Calculated properties

a-(SiO2)0.89(ZrO2)0.11
functional: r2SCAN+rVV10
remark: a learned potential made the glass; the cells have voids
electronic dielectric constant: 2.30
static dielectric constant: 4.58

a-Ti33.33O66.67 (at.%), chlorine in an interstitial position, mean value for the sites sampled
functional: HSE
remark: this method missed its lab check; a learned potential made the glass; only 1 of 6 sites gave a value
vertical charge transition level above the VBM, charge +1 to 0: 4.06 eV
vertical (Franck–Condon) +1 → 0 transition level below the CBM: 0.16 eV

a-(SiO2)0.83(BaO)0.17
functional: r2SCAN+rVV10
remark: a learned potential made the glass
electronic dielectric constant: 2.38
static dielectric constant: 6.08

a-(ZrO2)0.57(MgO)0.43
functional: r2SCAN+rVV10
remark: a learned potential made the glass
harmonic lattice specific heat CV at 500 K: 0.654 kJ/(kg K)
harmonic lattice specific heat CV at 600 K: 0.676 kJ/(kg K)

amorphous Zn71Ga15In14 oxide
functional: r2SCAN+rVV10
remark: a learned potential made the glass
density d: 5.70 g cm⁻³

a-Si0.73Sc0.2La0.07O1.288N0.385
functional: r²SCAN
remark: a learned potential made the glass
calculated bandgap energy with band tails included: 3.502 eV

a-(SiO2)0.61(ZrO2)0.21(GeO2)0.18
functional: r2SCAN+rVV10
remark: a learned potential made the glass
mean Born effective charge of germanium: 3.37 e
mean Born effective charge of oxygen: -1.78 e
mean Born effective charge of silicon: 3.36 e
mean Born effective charge of zirconium: 4.35 e

amorphous Ti59Ta33Ni8
functional: r²SCAN
remark: a learned potential made the glass; some cells are partly ordered; this method failed its lab check
total thermal conductivity at 600 K: 9.79 W/mK